First-principles data

| Formula | Space group | Theory | Calculated energy band gap [eV] |
|---|---|---|---|
| monoclinic Ga2V2O7 | #12 | MGGAC | 0.38 |
| La2Cu2O5 | Pbam | hybrid DFT (HSE06) | 0.00 |